DFT results

[HSE06 on r2SCAN geometries] a-InGaZnO4 cooled at a rate of 3 × 10¹² K/s, O atom (bonded to 2 In and 2 Ga; 3.92 Å from the defect) at interstitial H (charge -1; as a hydroxyl; nearest metals Ga at 2.4 Å, In at 2.5 Å, In at 2.8 Å, In at 3.2 Å and Zn at 3.3 Å) (remark: such values missed their lab check; a learned potential made the glass; it may ionize in a larger cell; metals trap two of the electrons, and in HSE06 such forms are almost never as stable as charge +1; includes a lasting rearrangement of the glass; the sign means little, as η is near 1): quadrupole coupling C_Q of ¹⁷O = -2.16 MHz
[PBEsol ΔSCF on r2SCAN+rVV10 geometries] amorphous HfO2 surface at a coverage of 6.7 OH per nm², C atom (bonded to H and 2 C) of intact adsorbed hexafluoroacetylacetone (enol), adsorption density 0.84 nm⁻² (remark: not checked against measurements; one small patch, and a learned potential made the glass; at best metastable, as a reacted form is lower; a bond of the surface opens): core-level C 1s binding-energy shift (relative to C bonded to H and 2 C in gaseous Hhfac) = -2.35 eV
[r2SCAN+rVV10] clean (0001) surface of ruthenium, surface Ru atom (bonded to 9 Ru, and to Cl and Al of the adsorbate; level with the adsorbate-free surface's top heavy atom) beside reacted AlMeCl2 (split into CH3AlCl (on Ru) and Cl (on Ru)), adsorption density 0.99 nm⁻² (remark: other products may be lower): shortest bond length Ru-Ru = 2.59 Å, longest bond length Ru-Ru = 2.76 Å, bond length Ru-Cl (to the adsorbate) = 2.47 Å, bond length Ru-Al (to the adsorbate) = 2.88 Å
[rev-vdW-DF2] α-cristobalite SiO2(101) surface with 4.9 single silanol groups per nm², band of the O-H stretch of OH bonded to Si (one mode per cell) at the reacting site after the step O-H* + Mo(NtBu)2(NMe2)2 → O-Mo(NtBu)2(NMe2)* + HNMe2, lateral cell size 1.6 nm² (remark: such values missed their lab check in r2SCAN+rVV10; the product may have lower forms): harmonic wavenumber = 3627 cm-1